DFT results

compound, symmetry, case, theory, remark, result
TaMnGe, P-62m, (11-21) surface, DFT-r2SCAN, "on the MnGe side of (11−21), nearest to Mn", final-state energy for H₂ dissociation onto adjacent sites (r2SCAN) -1.64 eV
FeNaK₂O₃, "P1̄, No. 2", -, DFT-r2SCAN, -, calculated band gap 2.32 eV
Rh₃Ni, "P6₃/mmc, No. 194", -, OFR2, -, maximum on-site magnetic moment 0.97 μB; μ0M 0.59 T; absolute DOS spin polarization at EF 29 %; energy gain of the FM state over the most stable alternative spin configuration 33 meV per magnetic atom
Zr₂ScN₃, "P3̄m1, No. 164", -, DFT-r2SCAN, -, net magnetization 0.00 μ_B/atom
MnGeB₂O₆, "R3̄, No. 148", -, r2SCAN+U, -, lowest formation energy of an AB + BA antisite defect pair 3.21 eV
shandite Tl₂Rh₃S₂, -, -, DFT-r2SCAN, -, shear modulus μ 45 GPa; Young's modulus (Y) 115 GPa
B33 PtHf(010), -, -, r2SCAN+rVV10, -, surface energy γ 2.12 J m-2
Sc2Se5O13, P-1, -, r2SCAN+rVV10, -, shear modulus μ 29 GPa; Young's modulus (Y) 71 GPa
Rb4Mn3F10, I4/mmm, -, r2SCAN+U, -, maximum on-site magnetic moment 4.26 μB; μ0M 0.00 T; energy gain of the FM state over the most stable alternative spin configuration -26 meV per magnetic atom
Y2MnCo2, Immm, -, DFT-r2SCAN, -, formation energy -0.08 eV/atom
MoO₅P, "P4/n, No. 85", -, r2SCAN+U, the magnetic order is undecided, maximum on-site magnetic moment 0.43 μB; μ0M 0.14 T; energy gain of the FM state over the most stable alternative spin configuration 0.0 meV per magnetic atom
VKSi₂O₆, "C2/c, No. 15", -, r2SCAN+U, -, net magnetization 0.20 μ_B/atom
InBr, "Cmcm, No. 63", -, r2SCAN+rVV10, -, bulk modulus 21 GPa
GaAl2As3, Cc, -, r2SCAN+rVV10, -, mass per unit volume 4.26 g/cm^3; E_hull (compound itself excluded from the hull) 4 meV/atom; cohesive energy Ec 3.83 eV/atom
Al₆NbZr, "P4/mmm, No. 123", -, DFT-r2SCAN, -, bulk modulus 122 GPa
Al₄CoPr₂Si₂, "I4/mmm, No. 139", -, DFT-r2SCAN, -, formation energy -0.59 eV/atom
LiZn2GaS4, I-42m, (102) surface, DFT-r2SCAN, -, r2SCAN molecular adsorption energy of H₂ -0.09 eV
Ni₂HfSi₂(116), "I4/mmm, No. 139", non-spin-polarized, DFT-r2SCAN, -, work function φ 4.32 eV
Ni₂ScGe, "Fm3̄m, No. 225", -, DFT-r2SCAN, -, bulk modulus 153 GPa
Cr₁₁Si₂₄S, "F222, No. 22", -, r2SCANh, -, formation energy 0.06 eV/atom
VCr₂O₈(001), "C2/m, No. 12", -, r2SCAN+rVV10, -, work function φ 7.20 eV
ZnErAsO, "P4/nmm, No. 129", -, G0W0 with the Wannier-Mott model (from r2SCAN), with the binding by the Wannier-Mott model; 4f levels left out, calculated G0W0+BSE optical gap 2.05 eV; energy of the lowest-lying direct excitonic state at the G₀W₀+BSE level 2.05 eV
PtTe2, P-3m1, (0001) surface, DFT-r2SCAN, -, r²SCAN ΔE_ads(O) 2.27 eV; E_ads of CO (r2SCAN) -0.03 eV; r²SCAN adsorption energy difference ΔE_O − ΔE_CO 2.295 eV
AlTi₄C₃, "P6₃/mmc, No. 194", interstitial Co (Coᵢ), DFT-r2SCAN, -, binding energy Eb of one inserted Co atom -0.97 eV; lattice volume expansion due to a single cobalt interstitial 6.4 Å3; change in the cell's net magnetic moment due to a single cobalt interstitial 1.33 μB